Q: What does WC give for BiSbSeTe2 (Cm)?
A: The theoretical min. direct gap is 0.331 eV.